crystal	symmetry	case	method	remark	result
1T-TaSe2	-	-4.5% biaxial strain in the (0001) plane	LDA	-	density of electronic states g(E) within roughly 0.2 eV on either side of the Fermi level 0.455 states/eV per atom; ⟨v_F⟩ 6.522 10⁵ m/s; strain energy per atom 50.24 meV atom⁻¹; average in-plane stress (tensile positive) -9.273 GPa
ZrMoSe4	P2/m	-	rev-vdW-DF2	-	density of electronic states g(E) within roughly 0.2 eV on either side of the Fermi level 0.619 states/eV per atom
orthorhombic hafnium vanadium boride HfVB2	Pmc2_1	-	PBE	-	density of electronic states g(E) within roughly 0.2 eV on either side of the Fermi level 0.376 states/eV per atom
tetragonal sodium tantalum bismuth oxide Na2TaBiO6	P4/mmm	-	PBE	doubtful	density of electronic states g(E) within roughly 0.2 eV on either side of the Fermi level 0.145 states/eV per atom
double perovskite Ba2CaOsO6	-	at 3 GPa	r²SCAN	-	density of electronic states g(E) within roughly 0.2 eV on either side of the Fermi level 0.433 states/eV per atom; spin polarization around the Fermi energy 99.93 %; largest local magnetic moment (spin contribution) 0.885 Bohr magnetons
hexagonal Ba-Pt compound BaPt5	P6/mmm	+1.5% biaxial strain in the (0001) plane, other dimensions held	PBEsol	-	density of electronic states g(E) within roughly 0.2 eV on either side of the Fermi level 0.670 states/eV per atom
β-Zr	Im-3m	-	PBEsol+SOC	-	density of electronic states g(E) within roughly 0.2 eV on either side of the Fermi level 1.666 states/eV per atom; ⟨v_F⟩ 4.264 10⁵ m/s
orthorhombic titanium vanadium niobium silicide TiV2NbSi4	Pmm2	-	WC	-	density of electronic states g(E) within roughly 0.2 eV on either side of the Fermi level 0.566 states/eV per atom
TaW2MoN4	P-3m1	-2.4% biaxial strain in the (0001) plane	PBEsol	-	density of electronic states g(E) within roughly 0.2 eV on either side of the Fermi level 0.397 states/eV per atom; strain energy per atom 29.05 meV atom⁻¹; average in-plane stress (tensile positive) -20.04 GPa
monoclinic Ni-Sn compound Ni3Sn4	C2/m	-0.5% biaxial strain in the (001) plane	PBEsol	-	density of electronic states g(E) within roughly 0.2 eV on either side of the Fermi level 0.401 states/eV per atom; strain energy per atom 0.554 meV atom⁻¹; average in-plane stress (tensile positive) -0.960 GPa
trigonal indium oxide In2O3	P-3m1	on the lattice of Gd2O3	LDA	doubtful	density of electronic states g(E) within roughly 0.2 eV on either side of the Fermi level 0.029 states/eV per atom
delta-HfN	-	+1.2% biaxial strain in the (111) plane	PBEsol	-	density of electronic states g(E) within roughly 0.2 eV on either side of the Fermi level 0.303 states/eV per atom; ⟨v_F⟩ 10.80 10⁵ m/s; average in-plane stress (tensile positive) 5.264 GPa
W7Co	C2/m	-	r²SCAN+rVV10	not the ground state	density of electronic states g(E) within roughly 0.2 eV on either side of the Fermi level 0.462 states/eV per atom; spin polarization around the Fermi energy -5.34 %; largest local magnetic moment (spin contribution) 1.900 Bohr magnetons
rhombohedral Mn2Co4SiSb	R-3m	-	LDA (VWN)	-	density of electronic states g(E) within roughly 0.2 eV on either side of the Fermi level 0.748 states/eV per atom; spin polarization around the Fermi energy -26.81 %; largest local magnetic moment (spin contribution) 2.892 Bohr magnetons
hexagonal Zr6FeTeS	P-6	-	r²SCAN	-	density of electronic states g(E) within roughly 0.2 eV on either side of the Fermi level 0.763 states/eV per atom
rhombohedral ruthenium iridium silicide RuIrSi4	R-3m	-	SCAN	-	density of electronic states g(E) within roughly 0.2 eV on either side of the Fermi level 0.519 states/eV per atom